C12H14N4O2 (space group P21/c), at 1.5 GPa | HLE16 | calculated band gap 3.20 eV